LDA on r2SCAN+rVV10 geometries run on RuAl(110)/Pca2_1-Hf0.5Zr0.5O2(001)/RuAl(110) heterostructure under short-circuit boundary conditions, 8 cation planes thick, ordered alloy, CsCl-type RuAl strained to fit the film, abrupt single-domain model, polarization counted from cubic fluorite, with 1/2 F added for each outermost cation at its top interface (remark: not checked against measurements; such voltages were far off in lab checks, mostly with the wrong sign) finished: built-in bias from the top-minus-bottom electron barrier difference at zero electric displacement = 0.14 V
PBEsol on r2SCAN+rVV10 geometries run on ferroelectric Pca2_1 Hf0.5Zr0.5O2(001) film sandwiched between Mo(110) electrodes under short-circuit conditions, 8 cation planes thick, ordered alloy, bcc Mo strained to fit the film, abrupt single-domain model, polarization counted from cubic fluorite, with Sr in place of all the outermost cations and 1 O removed for each outermost cation at its top interface (remark: not checked against measurements; such voltages were far off in lab checks, mostly with the wrong sign) finished: built-in bias from the top-minus-bottom electron barrier difference at zero electric displacement = 0.69 V
PBEsol on r2SCAN+rVV10 geometries run on a shorted capacitor of wurtzite AlN (0001) between Pt(111) electrodes, 8 cation planes thick, fcc Pt strained to fit the film, abrupt single-domain model, with 2/3 N added for each outermost cation at its top interface (remark: not checked against measurements; an electrode reconstructed; such voltages were far off in lab checks, mostly with the wrong sign) finished: built-in bias from the top-minus-bottom electron barrier difference at zero electric displacement = 0.05 V
TASK on r2SCAN+rVV10 geometries run on a shorted capacitor of wurtzite Al0.67Sc0.33N (0001) between Pt(111) electrodes, 8 cation planes thick, ordered alloy with zigzag chains of the rarer cation, fcc Pt strained to fit the film, abrupt single-domain model, with Ru in place of the metal of the electrode's first plane at its top interface (remark: not checked against measurements; an electrode reconstructed; such voltages were far off in lab checks, mostly with the wrong sign) finished: built-in bias from the top-minus-bottom electron barrier difference at zero electric displacement = -0.37 V